r2SCAN predicts that a C dangling bond (backed by three Si) near the interface of SiO2 on the polar faces of 4H-SiC (0.8 Å into the 4H-SiC from interface 2, the C face, (000-1), of 4H-SiC against SiO2, total charge 0, reaction: C• + H2O → C-OH + H) (remark: one path at one site in one model; the released atom ends up bonded, not free; an end point may not be fully relaxed; the path dips below its start; only H's modes are counted; not checked against measurements) has a ΔZPE of the forward barrier for H of -0.240 eV, a zero-point energy correction to the forward activation energy, with deuterium of -0.170 eV, a zero-point energy correction to the reverse barrier for hydrogen of -0.185 eV, a ΔZPE of the reverse barrier with deuterium of -0.131 eV, a change in reaction energy due to zero-point energy, for hydrogen of -0.055 eV and a ΔZPE of reaction for D of -0.039 eV.
r2SCAN+rVV10 predicts that the reaction thiophene → C4H3S* + H* (by C-H scission) on clean W(110) surface (cell footprint 1.13 nm²) has a C–H separation at the saddle point for the bond that breaks of 1.56 angstrom and a lower bound on the imaginary frequency of the transition state of 1191 cm^-1.
PBEsol (partly with r2SCAN force constants) + T-matrix and Boltzmann transport predicts that an Au atom occupying an Al lattice site in α-alumina (R-3c) (q = +2, without phonon-carrier scattering, orientational average) (remark: the same calculation in r2SCAN missed its lab check on dopants that give free carriers; the defect's scattering is probably a little low; may not be converged in the phonon mesh) has a critical defect density nc for a 10% loss of lattice thermal conductivity (LTC) at 300 K of 1.3e+19 cm⁻³ and a critical defect density nc for a 50% loss of lattice thermal conductivity (LTC) at 300 K of 2.2e+20 cm⁻³.
r2SCAN+rVV10 predicts that Ta_1 on Al(111) (remark: this method missed its lab check on barriers; a lower route may have been missed) has an exchange-mechanism migration barrier of the adatom at the surface of 0.639 eV.
r2SCAN gives cleavage on the (110) plane of GaSb (F-43m) (cut between atomic planes 2.17 Å apart, with Ga and Sb outermost on both sides) a cleavage stress σ at an opening of 1.05 Å (unrelaxed) of 11.0 GPa, a cleavage stress σ at an opening of 1.4 Å (unrelaxed) of 8.18 GPa, a cleavage stress σ at an opening of 1.9 Å (unrelaxed) of 4.24 GPa, a cleavage stress σ at an opening of 2.6 Å (unrelaxed) of 1.43 GPa and a cleavage stress σ at an opening of 3.6 Å (unrelaxed) of 0.18 GPa.
r2SCAN predicts that substitutional Si on the Cu site at the (111) intrinsic stacking fault in Cu (copper) (Fm-3m) (remark: this method missed its lab check) has a change in fault energy per 1% of sites, estimated for a dilute random solid solution of -8.7 mJ/m².
r2SCAN+rVV10//rev-vdW-DF2 gives the dissociation of adsorbed Al(CH3CH(CH2)CH3)2Cl into adsorbed Al(CH3CH(CH2)CH3)Cl and CH3CH(CH2)CH3 on Al/Ir-terminated IrAl(110) (remark: this method puts whole depositions too far uphill; an adsorbate has partly split) a reaction energy at infinite separation of the adsorbed species of -0.23 eV.
CCSD(T)//ωB97X-D3(BJ) gives the gas-phase ion-pair formation e⁻ + MoO(NMe2) → MoO⁺ + NMe2⁻ + e⁻ (remark: not checked against measurements; some of this molecule's thresholds have a large triples correction; a ground state's spin is unsure) a reaction threshold energy from thermochemistry at 0 K of 10.64 eV.
HSE06 predicts that a C self-interstitial in C (carbon) (Fd-3m) (charge -1, spin 1/2, about C2v symmetry, nucleus: C with 4 C at 1.40 to 1.58 Å, 2.2 Å from the atom with the most spin, mean of 2 alike) has an isotropic ¹³C hyperfine coupling constant of 68.1 MHz, a ¹³C anisotropic hyperfine parameter b (A∥ = a + 2b) of 5.50 MHz, a ∫(ρ↑ − ρ↓) dV over the atom's Voronoi cell of 0.040 electrons, a Ns↑ − Ns↓ in the atom's PAW sphere of 0.009 electrons and a PAW-sphere p spin population of the atom of 0.024 electrons.
ωB97X-D3(BJ) gives gaseous MoCl4(NCMe) (name: (acetonitrile)tetrachloromolybdenum) a maximum Hirshfeld Nα − Nβ on one Cl atom of 0.15 and a Hirshfeld spin population on the acetonitrile ligand of 0.05.
HSE06 ΔSCF on r2SCAN geometries gives an As–Ga defect pair (As_Ge–Ga_Ge) in alpha-germanium (at the measured lattice, charge 0, atom: Ga with 3 Ge at 2.42 Å and 1 As at 2.50 Å, part of the defect) (remark: such values missed their lab check, which had only other elements; one k-point can split like atoms by about 0.3 eV) a Ga 2p BE shift referenced to the gallium-on-germanium defect with charge -1 of 0.54 eV.
a collision-limit estimate on ωB97M(2)//PBE0-D3(BJ) gives the gas-phase reaction Hf(OMe)3(SMe) → Hf(OMe)3 + SMe (remark: not checked against measurements) a log10(k∞,max/s⁻¹) at 200 °C of -20.8, a log10(k∞,max/s⁻¹) at 300 °C of -13.6 and a log10(k∞,max/s⁻¹) at 400 °C of -8.5.
HSE06 predicts that the Pt interstitial in beta-silicon nitride (charge +1, spin 1/2, about Ci symmetry, nucleus: N with 3 Si at 1.74 to 1.75 Å, 2.67 Å from the atom with the most spin, mean of 2 alike) has a PAW-sphere p spin population of the atom of -0.005 electrons.
RPBE predicts that the Cu adatom on pseudomorphic 2 ML Pd/Mo(110) (remark: the same calculation in r2SCAN+rVV10 missed its lab check on metal adatoms; the adatom is partly embedded, or the surface buckles under it; probably depends on the cell's size; the added element's arrangement is assumed) has an adsorption energy referenced to the isolated gas-phase atom (negative if bound) of -2.647 eV.
r2SCAN with a full core hole gives an O atom (neighbours In at 2.08 Å (which has 6 O), In at 2.12 Å (5 O), In at 2.13 Å (5 O)) in a-In–Ga–Zn–O with cation ratio In:Ga:Zn = 4:1:1 (quenched sample no. 3, free of defects, convolved with a 1 eV broadening function, energies calibrated on the observed peak of ZnO) (remark: such values missed their lab check; a learned potential made the glass) an onset energy of the oxygen K-edge NEXAFS spectrum at the 0.25 Mb level of 531.28 eV, a centre of gravity of the oxygen K-edge X-ray absorption spectrum over 528–548 eV of 538.38 eV, an O K-edge NEXAFS peak position (1st of 3) of 532.7 eV, an E_peak (O K-edge XAS, 2nd of 3 peaks) of 539.5 eV and an energy of the 3rd of 3 absorption maxima at the oxygen K edge of 545.7 eV.
r2SCAN gives a Ga atom (neighbours O at 1.83, 1.84 and 1.86 Å; H at 1.65 Å; nearest metal In at 3.06 Å; 1.65 Å from the defect) at an O vacancy holding two H (charge +1; as two H on metals; the missing O was bonded to 2 In, 1 Ga and 1 Zn; nearest metals Ga at 1.7 Å, Zn at 2.0 Å, In at 2.6 Å, In at 2.9 Å and Ga at 3.1 Å) in amorphous InGaZnO4 of low density (5.53 g/cm³) (remark: a learned potential made the glass; the structure isn't a minimum in HSE06; this form is never the stable one in HSE06) a Ns↑ − Ns↓ in the atom's PAW sphere of 0.003 electrons, an atomic p spin population (PAW sphere) of 0.004 electrons and a local d spin magnetization in the PAW sphere of 0.001 electrons.
rev-vdW-DF2 gives an adlayer of CH2CHCHCH2 on Ru(10-15) (1.35 nm² cell) (remark: at best metastable in rev-vdW-DF2; a forced packing, past saturation) a work function at a coverage of 5.2 per nm² of 3.79 eV and a q_Bader per adsorbate (average, 5.2 nm⁻²) of -0.45 e.
ωB97M-V//ωB97X-D3(BJ) gives the gas-phase dissociative electron attachment e⁻ + SnMe(OH)3 → SnMe(OH)2⁻ + OH (remark: not checked against measurements) a reaction threshold energy from thermochemistry at 0 K of 1.63 eV.
DD-PBE0 on HSE06 geometries gives an Al–H defect pair (Al_Si–H_i) in 4H-silicon carbide (4H polytype, charge -1, spin 1/2, on the quasi-cubic site of Si, about Cs symmetry, nucleus: Si with 4 C at 1.85 to 1.90 Å, 3.89 Å from the atom with the most spin, mean of 2 alike) (remark: this charge is never the stable one) a ∫(ρ↑ − ρ↓) dV over the atom's Voronoi cell of 0.022 electrons.
HSE06 on r2SCAN geometries predicts that a Ga atom (bonded to 5 O; 3.98 Å from the defect) at interstitial H (charge +1; as a hydroxyl; nearest metals Ga at 2.5 Å, In at 2.7 Å, Ga at 2.8 Å, In at 3.1 Å and Ga at 3.2 Å) in a-In–Ga–Zn–O with cation ratio In:Ga:Zn = 1:4:1 (remark: such values missed their lab check; a learned potential made the glass) has a C_Q(⁷¹Ga) of -20.0 MHz.
PBEsol gives cerium-doped HfO2, antipolar orthorhombic phase (Pbca), dopant concentration 6.25% of cation sites (+3% biaxial strain relative to the polar phase's (111) plane, lowest-energy orientation for this phase, one Hf30Ce2O64 SQS cell) (remark: not checked against measurements) an energy referenced to the polar Pca21 film of -2.3 meV per formula unit.
optB88-vdW//rev-vdW-DF2 gives the elementary step *RhCl2 + *H → *RhCl + *HCl on the Si-terminated RhSi(011) surface (MnP structure, b < a < c) (remark: this method puts whole depositions too far uphill) a reaction energy at infinite separation of the adsorbed species of 0.91 eV.
r2SCAN+rVV10 predicts that a freestanding ZrO2 membrane with (-101) faces and 8 cation layers, derived from the monoclinic P21/c polymorph (35 Å² surface cell, 3 × (one O swapped for 2 F) on each of the top and bottom faces) (remark: not checked against measurements; the k-mesh can miss a band edge) has a mean ionization potential (IP) of the top and bottom surfaces of 8.44 eV, a mean electron affinity of the two faces of 4.14 eV and a theoretical band gap Eg (counting any surface states) of 4.3 eV.
HISS + one-dimensional multiphonon theory with HSE06 coupling predicts that N on O's site in monoclinic HfO2 (P21/c) (on the O site with 4 Hf neighbours at a mean 2.20 Å, net spin 1 μB at charge 0 and 0 μB at charge -1, in a metastable form at charge 0) (remark: one charge is never the lowest (negative U); the host also self-traps holes; other routes probably dominate; depends on where the coupling is taken; such values missed their lab check badly, and real capture can be far faster) has a hole capture cross section by direct multiphonon emission at 300 K for the defect in charge state -1 of 7.4e-17 cm².
transition-state theory on r2SCAN+rVV10 predicts that the reaction PH3(g) → PH2* + H* (dissociative adsorption) at the two atoms of one dimer (bare Si and bare Si) on clean Si(001)-2×1, strained by −1.5% in its plane (2.29 nm² cell) (remark: this method missed its lab check on barriers) has a log10 of the gas-surface reaction rate in s⁻¹ per free site at a reactant gas pressure of 1 Torr and 1000 °C of 4.5, a log10 of the surface reaction rate constant in s⁻¹, starting from the adsorbed state, at 400 °C of 7.6, a log10 of the surface reaction rate constant in s⁻¹, starting from the adsorbed state, at 600 °C of 8.7, a log10 of the surface reaction rate constant in s⁻¹, starting from the adsorbed state, at 800 °C of 9.5 and a log10 of the surface reaction rate constant in s⁻¹, starting from the adsorbed state, at 1000 °C of 10.0.
LDA gives SmAlO3 in the ilmenite (FeTiO3-type) structure (relaxed to zero stress) (remark: not checked against measurements; the ilmenite-type cell's phonons weren't tested) an E_rel (perovskite reference) of 1305.2 meV per formula unit.
a mean-field microkinetic model on RPBE//rev-vdW-DF2 (worse than guessing on published processes) gives thermal atomic layer deposition of RuSi from sequential pulses of RuF5 and then SiH3Cl on the Ru/Si-terminated (110) surface of CsCl-type RuSi (doses: 10 Pa for 2 s then 100 Pa for 10 s, with 5 s purges) (remark: this model missed its lab check; some by-products' volatility is assumed; saturation is unsure, as dense layers rebuild the surface; no growth of RuSi; that may be false, as this functional puts deposition too far uphill; the amount may depend on the film's assumed reach; a gap in growth may be false, as a full layer can jam in the model) a net growth per cycle (GPC) of Ru at 300 °C of 0.00 atoms/nm², a net growth per cycle (GPC) of Si at 300 °C of 0.0062 atoms/nm², a net growth per cycle (GPC) of Ru at 400 °C of 0.091 atoms/nm² and a net growth per cycle (GPC) of Si at 400 °C of 0.14 atoms/nm².
transition-state theory with Eckart tunneling on r2SCAN-D4//ωB97X-D3(BJ) predicts that the bimolecular oxidative-addition reaction between RhCl3(g) and NH3(g) producing RhH(NH2)Cl3(g) (remark: the same calculation in ωB97M-V missed its lab check on rates; a ground state's spin is unsure; needs a change of spin, so may be far slower; may be far slower at low pressure; the pair may be trapped as a complex) has a log10 k (k in cm³ molecule⁻¹ s⁻¹, 100 °C, triplet path, high-pressure limit) of -13.4, a log10 k (k in cm³ molecule⁻¹ s⁻¹, 200 °C, triplet path, high-pressure limit) of -13.3, a log10 k (k in cm³ molecule⁻¹ s⁻¹, 300 °C, triplet path, high-pressure limit) of -13.1 and a log10 k (k in cm³ molecule⁻¹ s⁻¹, 400 °C, triplet path, high-pressure limit) of -13.0.
rev-vdW-DF2 with HSE06 band edges predicts that a P atom occupying a Mo lattice site in 2H-molybdenum diselenide (chemical potentials referenced to the elemental phases) (remark: not checked against measurements) has a midgap formation energy of 4.04 eV and a most stable charge state with the Fermi level at midgap of -1 e.
transition-state theory on optB88-vdW//r2SCAN+rVV10 (no better than guessing on published processes) predicts that the initial uptake of Hf(NO3)4 after the inhibitor acetylacetone (enol) (100 Pa; a layer with a one-molecule gap in each cell wherever it stays) on bare Cu(111) versus amorphous SiO2 with 4.1 OH per nm² (precursor at 10 Pa) (remark: r2SCAN+rVV10 missed its lab check on sticking probabilities; first steps on ideal surfaces, not a film's selectivity; one patch of a glass that a learned potential made; the slab has a lower form; this approach missed its lab check on selectivity; uptake on Cu(111) may be too high) has a log10 of the uptake rate ratio of Cu(111) to SiO2 at 250 °C of 2.4 and a log10 of the uptake rate ratio of Cu(111) to SiO2 at 350 °C of 3.0.
PBE0-D3(BJ)//ωB97X-D3(BJ) gives gaseous FeF2(CO)3 (name: tricarbonyldifluoroiron) (remark: not checked against measurements; a ground state's spin is unsure) an IE_ad of 8.69 eV, an EA_adiab of 2.07 eV and an anion VDE of 3.25 eV.
r2SCAN with semicore states predicts that an O atom (bonded to 2 In and 1 Zn at 1.90 to 2.16 Å) in a-In–Ga–Zn–O with cation ratio In:Ga:Zn = 5:1:6 (defect-free, melt-quenched sample 3) (remark: such values missed their lab check; a learned potential made the glass) has a ¹⁷O QCC (C_Q) of 4.48 MHz.